Calculated properties

compound & space group & theory & formation energy [eV atom⁻¹] \\
\hline
C10H12BrNO3 & P21 & r²SCAN+rVV10 & -0.2 \\
tetragonal Ca2Ni4CuGe3 & P-4m2, tetragonal & r²SCAN & -0.4 \\
triclinic C8H9NO4S & P-1, triclinic & r²SCAN+rVV10 & -0.4 \\
hexagonal BaAgSn & P63/mmc, hexagonal & r²SCAN & -0.5 \\
Cs2(PF6)F2 & C2/m & r²SCAN & -2.7 \\
monoclinic SrSiS3 & P21/c, monoclinic & r²SCAN+rVV10 & -1.4 \\
monoclinic Ba2Pd(OH)6 & P21/c, monoclinic & r²SCAN & -1.6 \\
tetragonal LiCoRhF6 & P42nm, tetragonal & r²SCAN+U & -2.3 \\
Sr2Rh4SnSb3 & P-4m2 & r²SCAN & -0.8 \\
tetragonal HoZnSn2 & P4/nmm, tetragonal & r²SCAN & -0.5 \\
monoclinic CeTeO5 & C2/c, monoclinic & r²SCAN & -2.1 \\
CsTlBr3 & R-3 & r²SCAN+rVV10 & -1.3 \\